DFT results

Q: What does r2SCAN meta-GGA give for TaAgAu₂ in R3m, no. 160?
A: The ε_2 at 0.5 eV excluding the intraband (Drude) term is 25, the ε_2 at 0.75 eV excluding the intraband (Drude) term is 44, the ε_2 at 1 eV excluding the intraband (Drude) term is 43, the ε_2 at 1.25 eV excluding the intraband (Drude) term is 49, the ε_2 at 1.5 eV excluding the intraband (Drude) term is 51 and the ε_2 at 2 eV excluding the intraband (Drude) term is 20.

Task: estimate the r2SCAN meta-GGA result for Pt₂ZrGa in P6₃/mmc, no. 194.
Answer: ε_2 at 3 eV excluding the intraband (Drude) term 22 and ε_2 at 5 eV excluding the intraband (Drude) term 10

Task: estimate the r2SCAN meta-GGA result for ErAu₃Al₇ in R3̄c, no. 167.
Answer: ε_2 at 3 eV excluding the intraband (Drude) term 22 and ε_2 at 5 eV excluding the intraband (Drude) term 7.0

Q: What does r2SCAN meta-GGA give for ordered ZnIn₁.₅Ga₄.₅ in Immm, no. 71?
A: The ε_2 at 3 eV excluding the intraband (Drude) term is 8.3 and the ε_2 at 5 eV excluding the intraband (Drude) term is 1.7.

Q: What does r2SCAN meta-GGA give for Nb₂Cr₃Ga in R3̄m, no. 166?
A: The ε_2 at 3 eV excluding the intraband (Drude) term is 22 and the ε_2 at 5 eV excluding the intraband (Drude) term is 10.

Task: estimate the r2SCAN+rVV10 result for Zr₄SiTe₅ in C2/m, no. 12.
Answer: ε_2 at 3 eV excluding the intraband (Drude) term 8.5 and ε_2 at 5 eV excluding the intraband (Drude) term 9.6

Task: estimate the r2SCAN+rVV10 result for BaTeSe in Imm2, no. 44.
Answer: ε_2 at 3 eV excluding the intraband (Drude) term 12 and ε_2 at 5 eV excluding the intraband (Drude) term 6.8

Q: What does r2SCAN meta-GGA give for orthorhombic MnCoSi in Pnma, no. 62?
A: The ε_2 at 3 eV excluding the intraband (Drude) term is 13 and the ε_2 at 5 eV excluding the intraband (Drude) term is 8.7.

Task: estimate the r2SCAN meta-GGA result for CrMnIrAl in F-43m.
Answer: ε_2 at 0.5 eV excluding the intraband (Drude) term 9.4, ε_2 at 0.75 eV excluding the intraband (Drude) term 16, ε_2 at 1 eV excluding the intraband (Drude) term 17, ε_2 at 1.25 eV excluding the intraband (Drude) term 14, ε_2 at 1.5 eV excluding the intraband (Drude) term 16 and ε_2 at 2 eV excluding the intraband (Drude) term 24

Task: estimate the r2SCAN meta-GGA result for Y₃AuGa₁₂ in P4/mmm, no. 123.
Answer: ε_2 at 0.5 eV excluding the intraband (Drude) term 80, ε_2 at 0.75 eV excluding the intraband (Drude) term 62, ε_2 at 1 eV excluding the intraband (Drude) term 58, ε_2 at 1.25 eV excluding the intraband (Drude) term 61, ε_2 at 1.5 eV excluding the intraband (Drude) term 48 and ε_2 at 2 eV excluding the intraband (Drude) term 34

Task: estimate the r2SCAN meta-GGA result for Ca₃Mg₇Pd₄ in C2/m, no. 12.
Answer: ε_2 at 0.5 eV excluding the intraband (Drude) term 116, ε_2 at 0.75 eV excluding the intraband (Drude) term 60, ε_2 at 1 eV excluding the intraband (Drude) term 42, ε_2 at 1.25 eV excluding the intraband (Drude) term 26, ε_2 at 1.5 eV excluding the intraband (Drude) term 16 and ε_2 at 2 eV excluding the intraband (Drude) term 7.7

Task: estimate the r2SCAN+rVV10 result for La₈As₃Se₄S in R3̄m, no. 166.
Answer: ε_2 at 0.5 eV excluding the intraband (Drude) term 13, ε_2 at 0.75 eV excluding the intraband (Drude) term 3.0, ε_2 at 1 eV excluding the intraband (Drude) term 1.2, ε_2 at 1.25 eV excluding the intraband (Drude) term 0.76, ε_2 at 1.5 eV excluding the intraband (Drude) term 0.65 and ε_2 at 2 eV excluding the intraband (Drude) term 1.2

Q: What does r2SCAN meta-GGA give for Ba₂Zn₃GaGe₄ in P4̄m2, no. 115?
A: The ε_2 at 3 eV excluding the intraband (Drude) term is 19 and the ε_2 at 5 eV excluding the intraband (Drude) term is 7.3.

Task: estimate the r2SCAN meta-GGA result for La₃Pt₂Sn₄ in C2/m, no. 12.
Answer: ε_2 at 0.5 eV excluding the intraband (Drude) term 42, ε_2 at 0.75 eV excluding the intraband (Drude) term 35, ε_2 at 1 eV excluding the intraband (Drude) term 29, ε_2 at 1.25 eV excluding the intraband (Drude) term 21, ε_2 at 1.5 eV excluding the intraband (Drude) term 20 and ε_2 at 2 eV excluding the intraband (Drude) term 19

Q: What does r2SCAN meta-GGA give for Y₅Pt₂Bi in I4/mcm, no. 140?
A: The ε_2 at 3 eV excluding the intraband (Drude) term is 11 and the ε_2 at 5 eV excluding the intraband (Drude) term is 8.5.

Task: estimate the r2SCAN meta-GGA result for Y8As4P3S in R-3m.
Answer: ε_2 at 3 eV excluding the intraband (Drude) term 8.5 and ε_2 at 5 eV excluding the intraband (Drude) term 8.7

Task: estimate the r2SCAN meta-GGA result for Y₂AuZn₁₆ in R3m, no. 160.
Answer: ε_2 at 3 eV excluding the intraband (Drude) term 21 and ε_2 at 5 eV excluding the intraband (Drude) term 5.9

Q: What does r2SCAN meta-GGA give for Sc₄SbTeSe₂ in P2/m, no. 10?
A: The ε_2 at 3 eV excluding the intraband (Drude) term is 8.6 and the ε_2 at 5 eV excluding the intraband (Drude) term is 7.6.

Task: estimate the r2SCAN meta-GGA result for Mg₃RuIr₂Sn₃ in P6̄2m, no. 189.
Answer: ε_2 at 0.5 eV excluding the intraband (Drude) term 43, ε_2 at 0.75 eV excluding the intraband (Drude) term 30, ε_2 at 1 eV excluding the intraband (Drude) term 31, ε_2 at 1.25 eV excluding the intraband (Drude) term 26, ε_2 at 1.5 eV excluding the intraband (Drude) term 19 and ε_2 at 2 eV excluding the intraband (Drude) term 13

Task: estimate the r2SCAN meta-GGA result for LaPt₂Au₃ in Imm2, no. 44.
Answer: ε_2 at 3 eV excluding the intraband (Drude) term 14 and ε_2 at 5 eV excluding the intraband (Drude) term 8.9

Q: What does r2SCAN meta-GGA give for Hf₂ZrRhAu₂Al₃ in Amm2, no. 38?
A: The ε_2 at 0.5 eV excluding the intraband (Drude) term is 37, the ε_2 at 0.75 eV excluding the intraband (Drude) term is 31, the ε_2 at 1 eV excluding the intraband (Drude) term is 29, the ε_2 at 1.25 eV excluding the intraband (Drude) term is 28, the ε_2 at 1.5 eV excluding the intraband (Drude) term is 29 and the ε_2 at 2 eV excluding the intraband (Drude) term is 19.

Q: What does r2SCAN meta-GGA give for Mo12P7 in P-6?
A: The ε_2 at 0.5 eV excluding the intraband (Drude) term is 100, the ε_2 at 0.75 eV excluding the intraband (Drude) term is 72, the ε_2 at 1 eV excluding the intraband (Drude) term is 63, the ε_2 at 1.25 eV excluding the intraband (Drude) term is 47, the ε_2 at 1.5 eV excluding the intraband (Drude) term is 35 and the ε_2 at 2 eV excluding the intraband (Drude) term is 29.

Task: estimate the r2SCAN meta-GGA result for Hf₂Al₃Ge₃ in P4̄m2, no. 115.
Answer: ε_2 at 0.5 eV excluding the intraband (Drude) term 78, ε_2 at 0.75 eV excluding the intraband (Drude) term 57, ε_2 at 1 eV excluding the intraband (Drude) term 45, ε_2 at 1.25 eV excluding the intraband (Drude) term 37, ε_2 at 1.5 eV excluding the intraband (Drude) term 30 and ε_2 at 2 eV excluding the intraband (Drude) term 26

Task: estimate the r2SCAN meta-GGA result for Y3Ru2Au in P4/mmm.
Answer: ε_2 at 3 eV excluding the intraband (Drude) term 9.8 and ε_2 at 5 eV excluding the intraband (Drude) term 8.7